Calculated properties

- Nb₂VW₃ (Cmmm): DFT-PBEsol density 13.86 g/cm³, mean distance to the nearest neighbour 2.673 Å, lattice constant a 3.157 Å, lattice constant b 4.493 Å, lattice constant c 13.32 Å, mean distance from the Nb site to its 8 nearest neighbours 2.766 Å
- LaGdO₂Te (P3m1): MACE-MPA-0 (machine-learned potential) elastic constant C44 52.05 GPa, Poisson's ratio (Hill average) 0.289, longitudinal speed of sound in a polycrystal 4.489 km/s, transverse speed of sound in a polycrystal 2.446 km/s, elastic Debye temperature 293.1 K